Task: estimate the a collision-limit estimate on ωB97M(2)//PBE0-D3(BJ) result for the gas-phase reaction GeMe3(nBu) → GeMe3 + nBu (remark: not checked against measurements).
Answer: log10 of an upper bound on the high-pressure rate constant in s⁻¹ at 200 °C -16.5, log10 of an upper bound on the high-pressure rate constant in s⁻¹ at 300 °C -10.1 and log10 of an upper bound on the high-pressure rate constant in s⁻¹ at 400 °C -5.6

Task: estimate the DD-PBE0 on HSE06 geometries result for an interstitial Tc atom in diamond cubic elemental silicon [Fd-3m, #227] (charge 0, spin 1/2, about D2d symmetry, nucleus: Si with 4 Si at 2.35 to 2.39 Å and 1 Tc at 2.74 Å, 2.74 Å from the atom with the most spin, mean of 4 alike) (remark: sensitive to the k-mesh).
Answer: spin-up minus spin-down electron count in the atom's Voronoi cell 0.008 electrons

Task: estimate the B2GP-PLYP-D3(BJ)//ωB97X-D3(BJ) result for the gas-phase dissociative ionization e⁻ + GaH2(PH3) → GaH2 + PH3⁺ + 2 e⁻ (remark: not checked against measurements).
Answer: reaction threshold energy from thermochemistry at 0 K 10.18 eV

Task: estimate the harmonic transition-state theory on RPBE//rev-vdW-DF2 result for the reaction CH3CCH* → CH2CCH* + H* on N/Ti-terminated TiN(100).
Answer: 300 °C reverse rate constant per site at unit coverages, log10(k/s⁻¹) 3.9 and log10 of the reactive uptake coefficient per gas-surface collision at T = 300 °C -14.4

Task: estimate the transition-state theory on r2SCAN+rVV10 result for the reaction O-H* + APTES → O-Si(OEt)2(C3H8N)* + EtOH (APTES = (3-aminopropyl)triethoxysilane) on methylated amorphous SiO2 with 2.8 Si-CH3/nm² and 1.4 OH/nm² (model of SiOCH) (1.45 nm² slab cell, gas phase at 10 Pa) (remark: this method missed its lab check on sticking probabilities; one patch of a glass that a learned potential made; the slab may have a lower form).
Answer: log10 of the site-normalized net reaction rate in s⁻¹ at 150 °C, with competing channels neglected -3.6, log10 of the site-normalized net reaction rate in s⁻¹ at 250 °C, with competing channels neglected -4.0, log10 of the site-normalized net reaction rate in s⁻¹ at 350 °C, with competing channels neglected -4.3 and log10 of the site-normalized net reaction rate in s⁻¹ at 450 °C, with competing channels neglected -4.5

Q: What does transition-state theory on rev-vdW-DF2//r2SCAN+rVV10 give for the reaction AsH3(g) → AsH2* + H* (dissociative adsorption) at the two atoms of one dimer (bare Si and bare Si) on clean (2×1)-reconstructed Si0.75Ge0.25(001) under −1.0% epitaxial strain, matched to Si (2.36 nm² surface cell) (remark: r2SCAN+rVV10 missed its lab check on barriers; one random arrangement of the alloy)?
A: The log10 of the reaction rate per free site in s⁻¹ from the gas at 1 Torr and 400 °C is 3.6, the log10 of the reaction rate per free site in s⁻¹ from the gas at 1 Torr and 600 °C is 3.4, the log10 of the reaction rate per free site in s⁻¹ from the gas at 1 Torr and 800 °C is 3.3, the log10 of the reaction rate per free site in s⁻¹ from the gas at 1 Torr and 1000 °C is 3.3, the log10 of the rate constant in s⁻¹ from the adsorbed state at 400 °C is 8.4 and the log10 of the rate constant in s⁻¹ from the adsorbed state at 600 °C is 9.4.

Task: estimate the ωB97M-V/SMD//B3LYP-D4 with 12 explicit outer waters and a learned potential's vibrations result for the aqueous conversion of [In(H3SiO4)(H2O)5]²⁺ (octahedral, singlet, ligand bound by 1 O, protonated at O ×3) to [In(H3SiO4)(H2O)6]²⁺ (pentagonal bipyramidal, singlet, ligand bound by 1 O, protonated at O ×3) (balanced by liquid water; ligand, in any protonation state: silicate) (remark: not checked against measurements; unsure by about 10 kJ/mol).
Answer: ΔG°(25 °C) 26.0 kJ/mol

Q: What does r2SCAN+rVV10 give for a shorted capacitor of tetragonal (P4mm) BaTiO3 (001) between Cr(001) electrodes (16 cation planes thick, ending in TiO2 below and BaO above, bcc Cr strained to fit the film, single domain, polarized away from the top interface, planes counted from the interface that the polarization points away from) (remark: not checked against measurements; an interface reacted)?
A: The cation ⟨q_Bader⟩ in cation layer 7 is 1.56 e, the cation ⟨q_Bader⟩ in cation layer 8 is 2.28 e, the cation ⟨q_Bader⟩ in cation layer 9 is 1.56 e, the cation ⟨q_Bader⟩ in cation layer 10 is 2.28 e, the cation ⟨q_Bader⟩ in cation layer 11 is 1.56 e and the cation ⟨q_Bader⟩ in cation layer 12 is 2.28 e.